First-principles data

r2SCAN ΔSCF on r2SCAN+rVV10 geometries predicts that an O atom (in C7H9MgO3; bonded to C and O; one of 2 alike) of the adsorbed product of the step O-Mg(EtCp)* + O3 → O-Mg(EtCpO3)* (earlier: Mg(EtCp)2 binds at O-H and loses EtCp as EtCpH) on (101) face of alpha-cristobalite SiO2 carrying 4.9 hydroxyls per square nanometre as single silanols (adsorbate coverage of 0.61 per nm²) (remark: not checked against measurements; the product may have lower forms; less sure, as electrons probably drifted into a level that the hole pulls down) has an O 1s BE shift (reference: O attached to O in O3 vapor) of -3.73 eV and a final-state term of the O 1s CLS (ref. O bound to O in gas-phase O3) of -1.67 eV.
RPBE ΔSCF on r2SCAN+rVV10 geometries predicts that an O atom (in C2H3O; bonded to C, and to Pt of the surface) of reacted acetic acid (split into C2H3O (on O and Pt) and OH (on Pt)) on Pt(111), with a quarter layer of O in fcc hollows (2×2) (coverage 0.94 per nm²) (remark: not checked against measurements; other products may be lower) has a ΔBE(O 1s) vs. O bonded to C in AcOH(g) (adsorbate-free surface work function Φ added) of -1.67 eV.
r2SCAN ΔSCF on r2SCAN+rVV10 geometries gives an O atom (bonded to H and C, and to Si of the surface) of intact adsorbed EtOH on bare 4H-SiC(11-20) (coverage 0.93 per nm²) (remark: not checked against measurements; at best metastable, as a reacted form is lower) a ΔBE of O 1s vs. O bonded to H and C in gas-phase C2H5OH of 0.38 eV, an initial-state part of the O 1s shift (relative to O bonded to H and C in gaseous EtOH) of 3.03 eV and a final-state (screening) part of the O 1s shift (relative to O bonded to H and C in gaseous EtOH) of -2.65 eV.
HSE06 ΔSCF on r2SCAN geometries gives the H-Ga pair (H_{i}–Ga_{Mg}) in B1 magnesia (charge 0, atom: O with 1 Ga at 1.93 Å and 5 Mg at 2.14 to 2.20 Å, 1.9 Å from the defect) (remark: such values missed their lab check) an O 1s binding energy shift with respect to the pristine bulk of 0.73 eV.
r2SCAN ΔSCF on HSE06 geometries predicts that an O atom (bonded to 3 Si at 1.75 to 1.87 Å; 1.7 Å from the defect's centre; 4.4 Å into the amorphous SiO2 from the interface) at an O vacancy (charge +2; 5.7 Å into the amorphous SiO2 from the interface) in a stack of Hf0.5Zr0.5O2 (orthorhombic, (100) orientation) on SiO2 (amorphous) (remark: atoms' shifts narrowly missed their lab check; one small model of the interface; the alloy is an ordered stand-in; includes a wider rearrangement of the stack) has an O 1s core-level shift (CLS) referenced to the same atom in the defect-free cell of 2.70 eV.
r2SCAN ΔSCF predicts that an O atom (of a hydroxyl; neighbours In at 2.18 Å (which has 5 O), In at 2.18 Å (6 O); H at 0.968 Å; 0.97 Å from the defect) at interstitial H (charge -1; as a hydroxyl; nearest metals In at 2.5 Å, In at 2.6 Å, In at 2.7 Å, Ga at 2.8 Å and Ga at 3.1 Å) in a-In-Ga-O (cation ratio In:Ga = 2:1) (remark: a learned potential made the glass; metals trap two of the electrons, and in HSE06 such forms are almost never as stable as charge +1; includes a lasting rearrangement of the glass; without the cell's charged background, about 0.2 eV higher per unit of positive charge) has a ΔBE(O 1s) relative to the O mean in the defect-free film of 1.42 eV.
HSE06 ΔSCF on r2SCAN+rVV10 geometries gives an O atom (bonded to Mo) of intact adsorbed MoO2Cl2 on hydroxylated (0001) surface of hexagonal La2O3 with 10.0 OH groups per nm² (adsorbate coverage of 0.83 per nm²) (remark: not checked against measurements; one of several forms of this termination; the surface is metastable, as it has a lower form; partly dissociated, with a bond stretched by over 18%; a bond of the surface opens; a little less sure, as it converged slowly) an O 1s binding energy shift relative to O bonded to Mo in gas-phase MoO2Cl2 of -4.08 eV.
HSE06 ΔSCF predicts that an O atom (bonded to 1 W at 1.82 Å, 1 Ga at 1.94 Å and 1 In at 2.40 Å; bonded to the added W; 2.5 Å into the amorphous InGaZnO4 from the interface) at W on Ga's site with added F (charge +2; at the interface) in a stack of amorphous Al2O3 on amorphous InGaZnO4 (remark: atoms' shifts narrowly missed their lab check; one small model of the interface; includes a wider rearrangement of the stack; atoms move off their sites) has an O 1s core-level shift (CLS) referenced to the same atom in the defect-free cell of 1.65 eV.
HSE06 ΔSCF predicts that an O atom (bonded to 2 Si at 1.60 to 1.68 Å with an angle of 146°; 2.5 Å from the defect's centre; at the Si/SiO2 interface at the channel's upper face) at interstitial H (charge +1; 0.9 Å into the Si from the Si/SiO2 interface at the channel's upper face) in a stack of ZrO2/SiO2 on Si(001) (remark: atoms' shifts narrowly missed their lab check; one small model of the interface) has an O 1s core-level shift relative to the mean binding energy inside the defect-free amorphous SiO2 on the channel's upper face of -0.03 eV.
PBEsol ΔSCF on HSE06 geometries predicts that an O atom (bonded to 1 H at 0.96 Å and 2 Al at 1.82 to 1.98 Å; bonded to the added H; 3.2 Å into the amorphous Al2O3 from the interface at the Si face (0001) of 4H-SiC) at interstitial H (charge +1; 4.0 Å into the amorphous Al2O3 from the interface at the Si face (0001) of 4H-SiC) in a stack of Al2O3/4H-SiC(0001) stack (remark: atoms' shifts narrowly missed their lab check; one small model of the interface) has a core-level shift (CLS) of O 1s from its mean binding energy inside the pristine (defect-free) amorphous Al2O3 of 2.00 eV, an initial-state contribution to the O 1s core-level shift relative to the mean line position inside defect-free amorphous Al2O3 of 1.75 eV and an O 1s binding energy shift arising from final-state effects, relative to the average line inside the amorphous Al2O3 in the absence of the defect of 0.25 eV.
r2SCAN ΔSCF gives an O atom (neighbours Ga at 1.80 Å (which has 4 O), Ga at 1.89 Å (5 O), Ga at 1.97 Å (5 O)) in amorphous In-Ga-Zn-O (In:Ga:Zn = 1:2:1) (pristine, quenched model 8) (remark: not checked against measurements; a learned potential made the glass) a ΔBE(O 1s) relative to the O mean in the defect-free film of 0.21 eV.
PBEsol ΔSCF on r2SCAN+rVV10 geometries gives an O atom (bonded to H and C; donating an H bond to O) of intact adsorbed acetic acid on bare (111) face of Cu2O (adsorbate coverage of 0.81 per nm²) (remark: not checked against measurements; another termination may be more stable; the surface is metastable, as it has a lower form; includes a rearrangement of the slab; less sure, as electrons probably drifted into a level that the hole pulls down) an O 1s binding energy shift relative to O bonded to H and C in gas-phase AcOH of -1.60 eV.
r2SCAN ΔSCF gives an O atom (bonded to 1 Hf at 1.98 Å and 3 Ta at 2.06 to 2.49 Å; 1.1 Å from the defect's centre; 1.2 Å outside the electrode's outer plane) at an N vacancy (0.3 Å outside the electrode's outer plane) in a stack of amorphous HfO2 between TaN(001) electrodes with 4.8 more O per nm² (remark: atoms' shifts narrowly missed their lab check; one small model of the interface; the stack has a lower, rebuilt form; includes a wider rearrangement of the stack; atoms move off their sites; the shift's zero is unsure by a few tenths of an eV) a ΔBE(O 1s) vs. the defect-free a-HfO2 average at 3–5.5 Å from the metal of 0.26 eV.
HSE06 ΔSCF on r2SCAN geometries predicts that an O atom (of a hydroxyl; neighbours In at 2.18 Å (which has 5 O), In at 2.21 Å (5 O); H at 0.970 Å; 0.97 Å from the defect) at interstitial H (charge -1; as a hydroxyl; nearest metals Ga at 2.3 Å, In at 2.5 Å, In at 2.5 Å, In at 2.8 Å and Ga at 3.1 Å) in amorphous In-Ga oxide (In:Ga = 1:2) (remark: a learned potential made the glass; metals trap two of the electrons, and in HSE06 such forms are almost never as stable as charge +1; includes a lasting rearrangement of the glass; without the cell's charged background, about 0.2 eV higher per unit of positive charge) has a ΔBE(O 1s) relative to the O mean in the defect-free film of 0.33 eV.
r2SCAN ΔSCF on HSE06 geometries gives an O atom (bonded to 2 Ge at 1.74 to 1.76 Å with an angle of 135°; 2.2 Å from the defect's centre; 0.2 Å into the amorphous GeO2 from the interface) at an O vacancy (charge 0; 0.9 Å into the Ge from the interface) in a stack of GeO2 on (001)-oriented Ge (remark: atoms' shifts narrowly missed their lab check; one small model of the interface) a core-level shift (CLS) of O 1s from its mean binding energy inside the pristine (defect-free) amorphous GeO2 of -0.73 eV.
r2SCAN ΔSCF on r2SCAN+rVV10 geometries predicts that an O atom (in a molecule with no bond to the surface; bonded to C and Si; accepting 2 H bonds from O) of intact adsorbed SiMe3(OMe) on hydroxylated α-Al2O3(0001) slab carrying 15.3 bridging OH groups per square nanometer of surface (adsorbate coverage of 0.73 per nm²) (remark: not checked against measurements) has a core-level O 1s binding-energy shift (relative to O bonded to C and Si in gaseous SiMe3(OMe)) of -0.57 eV, an initial-state part of the O 1s shift (relative to O bonded to C and Si in gaseous SiMe3(OMe)) of 0.43 eV and a final-state (screening) part of the O 1s shift (relative to O bonded to C and Si in gaseous SiMe3(OMe)) of -1.00 eV.
r2SCAN ΔSCF on HSE06 geometries gives an O atom (bonded to 2 Si at 1.63 to 1.64 Å with an angle of 157°; 2.2 Å from the defect's centre; 3.5 Å into the amorphous SiO2 from the interface) at an O vacancy (charge 0; 2.6 Å into the amorphous SiO2 from the interface) in a stack of SiO2/4H-SiC(1-100) stack (remark: atoms' shifts narrowly missed their lab check; one small model of the interface) an O 1s core-level shift (CLS) referenced to the same atom in the defect-free cell of -0.21 eV.
r2SCAN ΔSCF gives an O atom (neighbours Zn at 1.92 Å (which has 4 O), Zn at 1.93 Å (4 O), Zn at 1.97 Å (4 O), Zn at 1.97 Å (3 O); 2.5 Å from the defect) at an O vacancy with one H 2.4 Å away (charge -1; as H on metal; the missing O was bonded to 1 In and 3 Zn; the metals nearest to the vacant site are In at 1.7 Å, Zn at 1.8 Å, Zn at 2.0 Å, Zn at 2.3 Å and In at 3.3 Å) in a-In-Zn-O (cation ratio In:Zn = 1:3) (remark: not checked against measurements; a learned potential made the glass; it may ionize in a larger cell; metals trap two of the electrons, and in HSE06 such forms are almost never as stable as charge +1; without the cell's charged background, about 0.2 eV higher per unit of positive charge) a ΔBE(O 1s) relative to the O mean in the defect-free film of -0.43 eV.
r2SCAN ΔSCF gives an O atom (neighbours Zn at 1.89 Å (which has 4 O), Zn at 1.89 Å (4 O), In at 2.02 Å (5 O)) in amorphous In-Ga-Zn-O (In:Ga:Zn = 1:3:6) (pristine, quenched model 7) (remark: not checked against measurements; a learned potential made the glass) a ΔBE(O 1s) relative to the O mean in the defect-free film of -0.64 eV.
r2SCAN ΔSCF gives an O atom (bonded to 1 Si at 1.65 Å, 1 Zr at 2.11 Å and 1 Hf at 2.12 Å; bonded to the added Si; 3.8 Å into the orthorhombic Hf0.5Zr0.5O2 from the electrode's outer plane that the polarization points away from) at Si on Zr's site (3.2 Å into the orthorhombic Hf0.5Zr0.5O2 from the electrode's outer plane that the polarization points away from) in a stack of orthorhombic Hf0.5Zr0.5O2 sandwiched between two TiN(111) electrodes with 5.6 extra O/nm² (remark: atoms' shifts narrowly missed their lab check; one small model of the interface; the oxide has a head-to-head domain wall; the shift's zero is unsure by a few tenths of an eV) an O 1s binding-energy shift relative to the defect-free orthorhombic Hf0.5Zr0.5O2 mean line, 3–5.5 Å from the metal interface of 0.46 eV.
HSE06 ΔSCF on r2SCAN geometries predicts that an O atom (of a hydroxyl; neighbours Zn at 2.02 Å (which has 4 O), In at 2.18 Å (6 O), In at 2.37 Å (6 O); H at 0.992 Å; 0.99 Å from the defect) at interstitial H (charge +1; as a hydroxyl; nearest metals Zn at 2.4 Å, In at 2.6 Å, In at 2.7 Å, In at 3.0 Å and In at 3.1 Å) in amorphous In-Zn oxide (In:Zn = 5:1) (remark: a learned potential made the glass; without the cell's charged background, about 0.2 eV higher per unit of positive charge) has a ΔBE(O 1s) relative to the O mean in the defect-free film of 1.47 eV.
PBEsol ΔSCF on r2SCAN+rVV10 geometries gives an O atom (bonded to H and C, and to Ti of the surface; donating an H bond to F) of intact adsorbed MeOH on fluorinated (110)-oriented rutile TiO2 with surface F densities of 5.2 nm⁻² (terminal) and 5.2 nm⁻² (bridging) (adsorbate coverage of 0.87 per nm²) (remark: not checked against measurements; one of several forms of this termination; the surface is metastable, as it has a lower form) an O 1s core-electron binding energy shift (ΔCEBE) relative to O bonded to H and C in an isolated methanol molecule of 0.42 eV.
PBEsol ΔSCF on r2SCAN+rVV10 geometries predicts that an O atom (in a molecule with no bond to the surface; bonded to S; one of 2 alike) of intact adsorbed MeSO3H on OH-terminated amorphous HfO2 (6.7 OH nm⁻²) (adsorbate coverage of 0.84 per nm²) (remark: not checked against measurements; one small patch, and a learned potential made the glass; at best metastable, as a reacted form is lower) has an O 1s XPS chemical shift from O bound to S in gas-phase methanesulfonic acid (MSA) of -1.73 eV.
PBEsol ΔSCF on HSE06 geometries gives an O atom (bonded to 3 Al at 1.80 to 1.88 Å; 2.7 Å from the defect's centre; 1.4 Å into the amorphous Al2O3 from the interface) at an O vacancy with added 2 F (charge 0; 0.9 Å into the amorphous Al2O3 from the interface) in a stack of amorphous Al2O3 on β-Ga2O3(-201) (remark: atoms' shifts narrowly missed their lab check; one small model of the interface; the glass has partly ordered; includes this model's interface dipole) an O 1s XPS binding-energy shift relative to the mean peak position in defect-free β-Ga2O3 of -0.22 eV, an initial-state part of the O 1s shift (relative to the mean line inside the β-Ga2O3 without the defect) of -1.15 eV and a final-state (screening) part of the O 1s shift (relative to the mean line inside the β-Ga2O3 without the defect) of 0.93 eV.